Computed values

- Cu2H2OS (Pm), -1.6% biaxial strain in the (001) plane: HSEsol computed band gap 1.3 eV
- MnCoAs2O7 (C2): r2SCAN net moment 0.0 μB/atom